Task: estimate the r²SCAN-D4//ωB97X-D3(BJ) result for the gas-phase dissociative ionization e⁻ + ZrEtCl2 → ZrCl2 + C2H5⁺ + 2 e⁻ (remark: not checked against measurements).
Answer: thermochemical threshold at 0 K 11.13 eV

Q: What does PBE0-D3(BJ)//ωB97X-D3(BJ) give for the gas-phase dissociative ionization e⁻ + GaMe(hfac) → Ga(hfac) + CH3⁺ + 2 e⁻ (hfac: hexafluoroacetylacetonato) (remark: not checked against measurements)?
A: The thermochemical threshold at 0 K is 11.45 eV.

Q: What does CCSD(T)//ωB97X-D3(BJ) give for dissociative electron ionisation of isolated Ga(AsH₃) (products: Ga⁺, AsH₃, 2 e⁻) (remark: not checked against measurements)?
A: The thermochemical threshold at 0 K is 6.07 eV.

Task: estimate the PBE0-D3(BJ)//ωB97X-D3(BJ) result for the gas-phase dissociative electron attachment e⁻ + SbMe2(NCO) → SbMe(NCO)⁻ + CH3 (remark: not checked against measurements).
Answer: thermochemical threshold at 0 K 1.04 eV

Task: estimate the r²SCAN-D4//ωB97X-D3(BJ) result for the gas-phase dissociative ionization e⁻ + 2-C5F8 → CF3CCCF2⁺ + CF3 + 2 e⁻ (parent molecule: octafluoro-2-pentyne).
Answer: thermochemical threshold at 0 K 11.79 eV

Q: What does PBE0-D3(BJ)//ωB97X-D3(BJ) give for the gas-phase dissociative ionization e⁻ + BCl2(OMe) → BCl2 + OCH3⁺ (rearranged) + 2 e⁻ (remark: not checked against measurements)?
A: The thermochemical threshold at 0 K is 12.94 eV.

Q: What does CCSD(T)//ωB97X-D3(BJ) give for the gas-phase ion-pair formation e⁻ + ReO3H → ReO3⁻ + H⁺ + e⁻ (remark: not checked against measurements; some of this molecule's thresholds have a large triples correction)?
A: The thermochemical threshold at 0 K is 13.57 eV.

Q: What does B2GP-PLYP-D3(BJ)//ωB97X-D3(BJ) give for the gas-phase dissociative electron attachment e⁻ + GeMe(OH)2 → GeMe(OH)⁻ + OH (remark: not checked against measurements)?
A: The thermochemical threshold at 0 K is 2.50 eV.

Q: What does r²SCAN-D4//ωB97X-D3(BJ) give for the gas-phase dipolar dissociation e⁻ + RuI₂(CO)₃ → RuI₂(CO)₂⁻ + CO⁺ + e⁻ (remark: not checked against measurements)?
A: The thermochemical threshold at 0 K is 12.09 eV.

Q: What does ωB97M-V//ωB97X-D3(BJ) give for the gas-phase dissociative electron attachment e⁻ + Ni(EtCp)H → Ni(EtCp)⁻ + H (remark: not checked against measurements; a ground state's spin is unsure)?
A: The thermochemical threshold at 0 K is 2.24 eV.

Task: estimate the PBE0-D3(BJ)//ωB97X-D3(BJ) result for the polar dissociation of an isolated YH₃ molecule to YH₂⁺ and H⁻ by electron impact (remark: not checked against measurements).
Answer: thermochemical threshold at 0 K 8.53 eV

Q: What does B2GP-PLYP-D3(BJ)//ωB97X-D3(BJ) give for dissociative electron attachment to gas-phase P(OH)₂ forming OH⁻ and P(OH) (remark: not checked against measurements)?
A: The thermochemical threshold at 0 K is 2.27 eV.

Task: estimate the B2GP-PLYP-D3(BJ)//ωB97X-D3(BJ) result for the gas-phase dissociative ionization e⁻ + VO(OiPr)3 → V(OiPr)3 + O⁺ + 2 e⁻ (remark: not checked against measurements).
Answer: thermochemical threshold at 0 K 20.70 eV

Q: What does PBE0-D3(BJ)//ωB97X-D3(BJ) give for electron-induced heterolytic cleavage of gas-phase AsCl into the As cation and the Cl anion (remark: not checked against measurements; an atom's spin-orbit lowering may be too small)?
A: The thermochemical threshold at 0 K is 9.53 eV.

Q: What does CCSD(T)//ωB97X-D3(BJ) give for the gas-phase ion-pair formation e⁻ + ScHEt2 → ScEt2⁺ (rearranged) + H⁻ + e⁻ (remark: not checked against measurements)?
A: The thermochemical threshold at 0 K is 7.88 eV.

Q: What does B2GP-PLYP-D3(BJ)//ωB97X-D3(BJ) give for the gas-phase DI channel e⁻ + GaH₂ → 2e⁻ + GaH⁺ + H (remark: not checked against measurements)?
A: The thermochemical threshold at 0 K is 9.99 eV.

Task: estimate the CCSD(T)//ωB97X-D3(BJ) result for the GeOI + I⁻ channel of DEA to gaseous GeOI₂ (remark: not checked against measurements).
Answer: thermochemical threshold at 0 K -0.88 eV

Q: What does ωB97M-V//ωB97X-D3(BJ) give for dissociative electron attachment to gas-phase Mo(CF₃)Cl₅ forming CF₃⁻ and MoCl₅ (remark: not checked against measurements; far from the other functionals)?
A: The thermochemical threshold at 0 K is -1.56 eV.

Q: What does r²SCAN-D4//ωB97X-D3(BJ) give for dissociative electron ionisation of an isolated WF₂Cl₂ molecule giving neutral WF₂Cl, Cl⁺ and 2 outgoing electrons (remark: not checked against measurements)?
A: The thermochemical threshold at 0 K is 16.90 eV.

Q: What does r²SCAN-D4//ωB97X-D3(BJ) give for the gas-phase dissociative electron attachment e⁻ + AlH2(NMe3) → AlH(NMe3) + H⁻ (remark: not checked against measurements)?
A: The thermochemical threshold at 0 K is 2.08 eV.

Q: What does PBE0-D3(BJ)//ωB97X-D3(BJ) give for the gas-phase dissociative ionization e⁻ + MgH(NMe2) → Mg(NMe2)⁺ + H + 2 e⁻ (remark: not checked against measurements; a ground state's spin is unsure)?
A: The thermochemical threshold at 0 K is 9.55 eV.

Q: What does ωB97M-V//ωB97X-D3(BJ) give for the gas-phase dissociative electron attachment e⁻ + Nb(OMe) → Nb⁻ + OCH3 (remark: not checked against measurements; an atom's spin-orbit lowering may be too small)?
A: The thermochemical threshold at 0 K is 3.43 eV.

Task: estimate the ωB97M-V//ωB97X-D3(BJ) result for the gas-phase ion-pair formation e⁻ + SnEt2Cl → SnEtCl⁻ + C2H5⁺ + e⁻ (remark: not checked against measurements).
Answer: thermochemical threshold at 0 K 8.01 eV

Q: What does r²SCAN-D4//ωB97X-D3(BJ) give for dissociative electron ionisation of an isolated RuCl₂ molecule giving neutral RuCl, Cl⁺ and 2 outgoing electrons (remark: not checked against measurements)?
A: The thermochemical threshold at 0 K is 17.25 eV.

Q: What does ωB97M-V//ωB97X-D3(BJ) give for the MnO₂Cl + O⁻ channel of DEA to gaseous MnO₃Cl (remark: not checked against measurements; unsure, as CCSD(T) disagrees; the double hybrid and the other functionals disagree; a ground state's spin is unsure)?
A: The thermochemical threshold at 0 K is 1.01 eV.

Task: estimate the CCSD(T)//ωB97X-D3(BJ) result for the gas-phase dissociative electron attachment e⁻ + GeMe3Br → GeMe3 + Br⁻ (remark: not checked against measurements).
Answer: thermochemical threshold at 0 K 0.62 eV

Task: estimate the r²SCAN-D4//ωB97X-D3(BJ) result for the gas-phase DI channel e⁻ + C₃F₃ → 2e⁻ + CFCCF⁺ + F (parent molecule: trifluoropropargyl radical) (remark: not checked against measurements).
Answer: thermochemical threshold at 0 K 13.58 eV

Q: What does r²SCAN-D4//ωB97X-D3(BJ) give for the MnO + O⁻ channel of DEA to gaseous MnO₂ (remark: not checked against measurements)?
A: The thermochemical threshold at 0 K is 3.19 eV.

Task: estimate the r²SCAN-D4//ωB97X-D3(BJ) result for the gas-phase dissociative ionization e⁻ + SiMe3(OAc) → SiMe2(OAc) + CH3⁺ + 2 e⁻ (remark: not checked against measurements).
Answer: thermochemical threshold at 0 K 13.77 eV

Q: What does ωB97M-V//ωB97X-D3(BJ) give for the gas-phase dissociative ionization e⁻ + GeHF → GeH⁺ + F + 2 e⁻ (remark: not checked against measurements)?
A: The thermochemical threshold at 0 K is 12.96 eV.

Q: What does B2GP-PLYP-D3(BJ)//ωB97X-D3(BJ) give for the gas-phase ion-pair formation e⁻ + SnH2(OMe)2 → SnH(OMe)2⁺ + H⁻ + e⁻ (remark: not checked against measurements)?
A: The thermochemical threshold at 0 K is 9.76 eV.

Q: What does CCSD(T)//ωB97X-D3(BJ) give for the gas-phase ion-pair formation e⁻ + GaMe2(PH3) → GaMe2⁻ + PH3⁺ + e⁻ (remark: not checked against measurements)?
A: The thermochemical threshold at 0 K is 9.05 eV.